Task: estimate the hybrid DFT (HSE06) result for a Pd₄Sn(100) slab (Fdd2) (9.6 Å slab) (remark: doubtful: it includes the strain energy of another functional's geometry).
Answer: surface energy γ 1.01 J/m2

Q: What does PET-OMat-S (machine-learned potential) give for a Cu₇Al₆(101̄1) slab (R3̄m) (8.3 Å slab)?
A: The surface energy γ is 1.19 J/m2.

Q: What does WC give for a Ni₇GaP₂(100) slab (I4/mmm) (7.2 Å slab) (remark: doubtful: it includes the strain energy of another functional's geometry)?
A: The surface energy γ is 2.17 J/m2.

Task: estimate the DFT (LDA) result for a La₄AgAl(101) slab (P4/mmm) (10.9 Å slab) (remark: doubtful: it includes the strain energy of another functional's geometry).
Answer: surface energy γ 1.04 J/m2